Computed values

| Formula | Space group | Method | Remark | Result |
|---|---|---|---|---|
| Ca2Zn2SiGa | P-6m2 | PET-OMAD-S (machine-learned potential) | - | polycrystalline shear modulus in the Voigt-Reuss-Hill approximation 29.74 GPa; VRH Young's modulus 73.60 GPa; elastic constant C11 128.2 GPa; elastic constant C12 35.87 GPa; elastic constant C13 38.40 GPa; elastic constant C33 36.07 GPa |
| GaAl2P2As | I-4m2 | PET-MAD-S 1.6 (machine-learned potential) | - | polycrystalline shear modulus in the Voigt-Reuss-Hill approximation 45.22 GPa; VRH Young's modulus 112.8 GPa; elastic constant C11 143.7 GPa; elastic constant C12 24.93 GPa; elastic constant C13 54.19 GPa; elastic constant C33 114.8 GPa |
| IrTeBr | P3m1 | PET-MAD-S 1.6+D3(BJ) (machine-learned potential) | - | polycrystalline shear modulus in the Voigt-Reuss-Hill approximation 21.60 GPa; VRH Young's modulus 54.84 GPa; elastic constant C11 105.4 GPa; elastic constant C12 35.58 GPa; elastic constant C13 16.82 GPa; elastic constant C33 45.22 GPa |
| CuNb3O8 | C2/c | MACE-MPA-0 (machine-learned potential) | - | polycrystalline shear modulus in the Voigt-Reuss-Hill approximation 41.32 GPa; VRH Young's modulus 111.2 GPa; Poisson's ratio (Voigt–Reuss–Hill average) 0.346; longitudinal sound speed in the polycrystalline material 5.738 km/s; v_t (polycrystal) 2.784 km/s; elastic-constant Debye temperature T_D 404.5 K |
| MgTaSb | P4/nmm | PET-OMAD-S (machine-learned potential) | doubtful: the cell is unstable against strain in DFT | polycrystalline shear modulus in the Voigt-Reuss-Hill approximation 29.02 GPa; VRH Young's modulus 78.33 GPa; elastic constant C11 115.2 GPa; elastic constant C12 102.4 GPa; elastic constant C13 49.23 GPa; elastic constant C33 150.0 GPa |
| Ni2Au | I4/mmm | EAM (force field) | - | polycrystalline shear modulus in the Voigt-Reuss-Hill approximation 26.64 GPa; VRH Young's modulus 74.87 GPa; elastic constant C11 161.2 GPa; elastic constant C12 103.1 GPa; elastic constant C13 131.2 GPa; elastic constant C33 134.4 GPa |
| Sn8CSi | I-4 | PET-OMAD-S (machine-learned potential) | - | polycrystalline shear modulus in the Voigt-Reuss-Hill approximation 22.24 GPa; VRH Young's modulus 58.47 GPa; elastic constant C11 76.58 GPa; elastic constant C12 36.51 GPa; elastic constant C13 42.63 GPa; elastic constant C33 76.29 GPa |
| CuAg2VTe4 | P-42m | PET-OMAD-S (machine-learned potential) | - | polycrystalline shear modulus in the Voigt-Reuss-Hill approximation 10.72 GPa; VRH Young's modulus 27.32 GPa; highest Γ-point phonon frequency of the simulation cell 270.1 cm-1; Poisson's ratio (Voigt–Reuss–Hill average) 0.274; longitudinal sound speed in the polycrystalline material 2.396 km/s; v_t (polycrystal) 1.336 km/s |
| WGeSi | Fdd2 | PET-OMAD-S (machine-learned potential) | - | polycrystalline shear modulus in the Voigt-Reuss-Hill approximation 104.5 GPa; VRH Young's modulus 267.1 GPa; Poisson's ratio (Voigt–Reuss–Hill average) 0.278; longitudinal sound speed in the polycrystalline material 5.524 km/s; v_t (polycrystal) 3.063 km/s; elastic-constant Debye temperature T_D 420.1 K |
| BaCuO4 | P-1 | LC-ωPBE | - | polycrystalline shear modulus in the Voigt-Reuss-Hill approximation 24.42 GPa; VRH Young's modulus 65.03 GPa; Poisson's ratio (Voigt–Reuss–Hill average) 0.332; longitudinal sound speed in the polycrystalline material 4.322 km/s; v_t (polycrystal) 2.169 km/s; elastic-constant Debye temperature T_D 299.6 K |
| In2Al2N3Sb | C2 | PBEsol | - | polycrystalline shear modulus in the Voigt-Reuss-Hill approximation 47.14 GPa; VRH Young's modulus 123.9 GPa; Poisson's ratio (Voigt–Reuss–Hill average) 0.315; longitudinal sound speed in the polycrystalline material 5.490 km/s; v_t (polycrystal) 2.855 km/s; elastic-constant Debye temperature T_D 377.0 K |
| ScAlTa2O8 | P2/m | PET-OMAD-S (machine-learned potential) | - | polycrystalline shear modulus in the Voigt-Reuss-Hill approximation 101.0 GPa; VRH Young's modulus 260.7 GPa; Poisson's ratio (Voigt–Reuss–Hill average) 0.290; longitudinal sound speed in the polycrystalline material 6.966 km/s; v_t (polycrystal) 3.787 km/s; elastic-constant Debye temperature T_D 565.0 K |
| SnMn2S6 | P-3m1 | rVV10 | - | polycrystalline shear modulus in the Voigt-Reuss-Hill approximation 23.10 GPa; VRH Young's modulus 57.85 GPa; elastic constant C11 131.6 GPa; elastic constant C12 31.64 GPa; elastic constant C13 16.60 GPa; elastic constant C33 34.08 GPa |
| AgCdInSe3 | Cm | PET-OMat-S (machine-learned potential) | - | polycrystalline shear modulus in the Voigt-Reuss-Hill approximation 13.85 GPa; VRH Young's modulus 37.59 GPa; Poisson's ratio (Voigt–Reuss–Hill average) 0.357; longitudinal sound speed in the polycrystalline material 3.395 km/s; v_t (polycrystal) 1.603 km/s; elastic-constant Debye temperature T_D 174.1 K |
| WTa2Mo6 | P-31m | EAM (force field) | - | polycrystalline shear modulus in the Voigt-Reuss-Hill approximation 113.5 GPa; VRH Young's modulus 298.0 GPa; elastic constant C11 414.8 GPa; elastic constant C12 187.6 GPa; elastic constant C13 188.4 GPa; elastic constant C33 422.6 GPa |
| ordered LiTe0.5S1.5 | Cc | PET-OMAD-S (machine-learned potential) | - | polycrystalline shear modulus in the Voigt-Reuss-Hill approximation 24.28 GPa; VRH Young's modulus 58.55 GPa; Poisson's ratio (Voigt–Reuss–Hill average) 0.206; longitudinal sound speed in the polycrystalline material 4.338 km/s; v_t (polycrystal) 2.641 km/s; elastic-constant Debye temperature T_D 326.1 K |
| LiCaYF6 | P3 | r2SCAN | - | polycrystalline shear modulus in the Voigt-Reuss-Hill approximation 44.18 GPa; VRH Young's modulus 113.3 GPa; elastic constant C11 122.4 GPa; elastic constant C12 55.04 GPa; elastic constant C13 66.29 GPa |
| Fe2InPb | Imm2 | PET-OMat-S (machine-learned potential) | - | polycrystalline shear modulus in the Voigt-Reuss-Hill approximation 35.34 GPa; VRH Young's modulus 91.11 GPa; highest Γ-point phonon frequency of the simulation cell 232.2 cm-1; E_mix (ref. FeIn and FePb, both P6/mmm) -21.36 meV per atom; Poisson's ratio (Voigt–Reuss–Hill average) 0.289; longitudinal sound speed in the polycrystalline material 3.536 km/s |
| KNa2H3F6 | C2/m | PBEsol | - | polycrystalline shear modulus in the Voigt-Reuss-Hill approximation 9.02 GPa; VRH Young's modulus 24.50 GPa; highest Γ-point phonon frequency of the simulation cell 1649 cm-1; E_mix (ref. KHF2 and NaHF2, both R-3m) 5.817 meV per atom; Poisson's ratio (Voigt–Reuss–Hill average) 0.358; longitudinal sound speed in the polycrystalline material 4.428 km/s |
| Na2MgH4 | I4/mmm | PBEsol | - | polycrystalline shear modulus in the Voigt-Reuss-Hill approximation 23.96 GPa; VRH Young's modulus 57.42 GPa; elastic constant C11 62.13 GPa; elastic constant C12 13.05 GPa; elastic constant C13 18.82 GPa |
| SnZn3TeSe3 | Pm | PBEsol | - | polycrystalline shear modulus in the Voigt-Reuss-Hill approximation 11.14 GPa; VRH Young's modulus 30.81 GPa; Poisson's ratio (Voigt–Reuss–Hill average) 0.382; longitudinal sound speed in the polycrystalline material 3.265 km/s; v_t (polycrystal) 1.425 km/s |
| ordered Hg0.5Zn0.5Se0.625S0.375 | P1 | Stillinger-Weber (force field) | - | polycrystalline shear modulus in the Voigt-Reuss-Hill approximation 25.95 GPa; VRH Young's modulus 68.96 GPa; highest Γ-point phonon frequency of the simulation cell 432.1 cm-1; E_mix (ref. HgZnS2 and HgZnSe2, both Pna21) 2.038 meV per atom; Poisson's ratio (Voigt–Reuss–Hill average) 0.329; longitudinal sound speed in the polycrystalline material 3.907 km/s |
| Cs2LiOCl | P4/mmm | PET-MAD-S 1.6 (machine-learned potential) | - | polycrystalline shear modulus in the Voigt-Reuss-Hill approximation 12.97 GPa; VRH Young's modulus 33.36 GPa; elastic constant C11 53.53 GPa; elastic constant C12 13.10 GPa; elastic constant C13 5.57 GPa; elastic constant C33 80.27 GPa |
| HfCoGe2 | P4/nmm | PET-OMat-S (machine-learned potential) | - | polycrystalline shear modulus in the Voigt-Reuss-Hill approximation 76.54 GPa; VRH Young's modulus 192.3 GPa; elastic constant C11 215.0 GPa; elastic constant C12 83.74 GPa; elastic constant C13 100.0 GPa; elastic constant C33 185.6 GPa |